Computed values

Compound & Symmetry & Method & Remark & Mixing energy relative to Ag$_{4}$In and Ag$_{4}$Sn in the I4/m structure [meV atom⁻¹] \\
\hline
Ag$_{12}$In$_{2}$Sn & I4/m & SCAN+rVV10 & doubtful: it includes the strain energy of another functional's geometry & -1.057 \\